First-principles data

P3STe4Y8(10-11) surface (space group R-3m) (2 Y termination above PTe2S) was studied in r2SCAN+rVV10, where its work function Φ equals 2.97 eV.
A statistically disordered mixed crystal of Mo(S1−xOx)2 (x = 0.064) (space group R3m) was studied in HSE, where its computed band gap including spin-orbit coupling equals 1.43 eV, its smallest direct gap among the calculated k-points equals 2.17 eV and its computed band gap bowing parameter equals -0.43 eV.
Within r2SCAN+U, α-diiron trioxide(10-11) surface (space group R-3c) (O termination above Fe, from the bulk band edges) is found to have a CBM depth below vacuum of 4.48 eV. Measurements on Fe2O3 (α, R-3c) find an electron affinity of 4.5 eV.
Within HSE, a S monovacancy (V_S) in lead monosulfide (PbS) (space group Cmcm) (remark: further charges may be stable) is found to have a (2+/0) level relative to the valence band maximum of 1.06 eV and a (2+/0) level's depth below the conduction band minimum of 0.55 eV.
ordered Mg0.5Hg0.25Cd0.25Se(001) surface (space group I-42m) (Hg (out of HgCd) termination above 2 Se, from the bulk band edges) was studied in r2SCAN+rVV10, where its CBM depth below vacuum equals 4.58 eV.
hollandite-type AgMn4O8 was studied in r²SCAN, where its magnetic moment equals 0.00 Bohr magnetons per atom.
Within r2SCAN with HSE06 band edges, an In interstitial (In_i) in magnesium thioindate (MgIn2S4) (space group Fd-3m) (remark: further charges may be stable) is found to have a zero-phonon line (ZPL) for hole capture at q = +2 of 1.43 eV, a reorganisation energy λ for hole capture by a centre of charge +2 of 0.40 eV, a ⟨ħω⟩ (h⁺ capture, initial q = +2) of 35 meV, a lower limit on the Huang–Rhys factor for hole capture by a center of charge +2 of 11.7, a classical barrier height Eb for nonradiative h⁺ capture at q = +2 of 0.65 eV and a photoluminescence peak energy for radiative recombination of a valence-band hole with the defect in charge state +2 of 1.02 eV.
Within r2SCAN+rVV10, a (110)-oriented surface of silver copper indium selenide AgCuIn2Se4 (space group I-4) (Se termination above AgIn, from the bulk band edges) is found to have an ionization energy of 5.28 eV.
Within r²SCAN, the (100) surface of zinc-blende AlP (space group F-43m) (ending in half a plane of Al over P, from the bulk band edges) is found to have a CBM depth below vacuum of 3.79 eV.
Within r²SCAN, dilute-limit As incorporation in cobalt nickel silicide CoNi3Si8 (space group Pm-3m) (remark: it replaces Si; with a chemical potential of -0.21 eV for the replaced atom) is found to have an E_sol relative to the pure solute element of 1.02 eV.
Within r2SCAN with HSE06 band edges, Si on B's site in Ag3BO3 (space group R-3c) (in equilibrium with the phases into which the crystal would decompose) is found to have a formation energy E_f of the defect with charge +1 for a Fermi level at the top of the valence band of 1.69 eV, a formation energy E_f of the defect with charge 0 for a Fermi level at the top of the valence band of 3.68 eV and a formation energy E_f of the defect with charge -1 for a Fermi level at the top of the valence band of 4.95 eV.
Cl2FeInO2 (space group Pmm2) was studied in r2SCAN+U+rVV10, where its Fe–O nearest-neighbor distance equals 2.02 angstrom, its In–O nearest-neighbor distance equals 2.08 angstrom, its Fe–Cl nearest-neighbor distance equals 2.40 angstrom and its In–Cl nearest-neighbor distance equals 2.50 angstrom.
A (14-50)-oriented surface of thulium rhenium oxide Tm6ReO12 (space group R-3) (2 O termination above Tm6ReO8) was studied in r²SCAN (remark: 4f levels left out), where its occupied surface-state level above the bulk VBM equals 0.20 eV and its average surface stress (fxx + fyy)/2 (positive in tension) equals 0.2 N/m.
intermetallic Ti5NbPt2(001) surface (space group P-4m2) (a half-occupied layer of Ti termination above Ti2Pt) was studied in r²SCAN, where its work function Φ equals 3.78 eV.
Na on In's site in zinc-blende InP (space group F-43m) was studied in DD-RSH-CAM (remark: further charges may be stable), where its (−/2−) level relative to the valence band maximum equals 0.70 eV and its (−/2−) level's depth below the conduction band minimum equals 0.75 eV.
CeS2Br2 (space group C2/m) was studied in r2SCAN+rVV10, where its area-normalized exfoliation energy equals 11.8 meV Å⁻², its exfoliation energy E_exf equals 54 meV per atom, its exfoliation energy from a more stable stacking equals 12.3 meV Å⁻² and its monolayer IP equals 6.49 eV.